DFT results

[r²SCAN] Pd4BiAs (P21/m): bare Drude plasma energy = 3.73 eV, minimum unscreened ħω_p over polarizations = 3.51 eV, lowest plasmon energy ħω_pl = 13.58 eV, plasmonic figure of merit −ε′/ε″ at 633 nm = 0.22, solar absorptance αs (opaque) = 39 %, T_lum (film thickness 10 nm) = 25 %
[r²SCAN] LaS3Sb (Pnma): DOS effective mass md* of the conduction band = 1.2 m₀, effective density of states in the conduction band at 300 K = 3.3e+19 cm^-3, CB1–CB2 separation = 0.00 eV, effective mass (holes) = 1.0 m₀, hole density-of-states effective mass = 1.8 m₀, NV (300 K) = 6.3e+19 cm^-3
[r²SCAN] InMg8Pt2 (C2/m): plasma frequency ωp = 5.18 eV, root-mean-square Fermi velocity = 8.02 ×10⁵ m/s, resistivity–mean free path product (ρλ) = 15.8 ×10⁻¹⁶ Ω m², minimum plasma frequency = 4.29 eV, ωp,max = 5.70 eV, electrical resistivity times electron mean free path (ρ·λ) for transport along the best axis = 13.1 ×10⁻¹⁶ Ω m²
[r²SCAN] In3Mg2Pd3 (P63/mcm): width of the energy range where the principal components of Re ε differ in sign = 0.00 eV, interband ε2 averaged over 800–2500 nm = 43